First-principles data

N-site S paired with Ga-site Ca in gallium(III) nitride (charge +1, spin 1/2, about Cs symmetry, nucleus: Ga with 4 N at 1.90 to 2.02 Å, 2.02 Å from the atom with the most spin) was studied in PBEsol on HSE06 geometries (remark: the isotropic part lacks core polarization), where its isotropic hf interaction constant a of ⁶⁹Ga equals -43.0 MHz and its axial hyperfine coupling constant b of ⁶⁹Ga (with A∥ = a + 2b) equals -1.97 MHz.